Ca2 O1 Te1 (P4/nmm, tetragonal); r²SCAN; ΔEf -2.54 eV per atom
Ba1 Ru1 Sn1 (P4/nmm, tetragonal); r2SCAN+rVV10; ΔEf -0.37 eV per atom
SiB2CP2 (Cmc21); HSE06+D3; ΔEf -0.29 eV per atom
Er3 Se2 Si1 (Immm, orthorhombic); r²SCAN; ΔEf -1.72 eV per atom
Br2 Nb1 (I4/m, tetragonal); optB86b-vdW; ΔEf -0.76 eV per atom
Ag1 La4 Te12 (Cm, monoclinic); r2SCAN+rVV10; ΔEf -1.16 eV per atom
double perovskite Ba2GdTaO6 (I4/m, tetragonal); r²SCAN; ΔEf -3.43 eV per atom
As1 Cu4 Ge3 O12 (Pmm2, orthorhombic); r²SCAN; ΔEf -1.25 eV per atom
Al3 Cu2 Ni1 Rh1 Zn1 (R3m, rhombohedral); r²SCAN; ΔEf -0.53 eV per atom
Fe1 Ga4 Pt3 (R3, rhombohedral); r²SCAN; ΔEf -0.49 eV per atom
Ge1 Na2 P2 Sn1 (Pmn2_1, orthorhombic); r2SCAN+rVV10; ΔEf -0.36 eV per atom
Li3Ca2PN4 (C2/m); HSEsol; ΔEf -0.97 eV per atom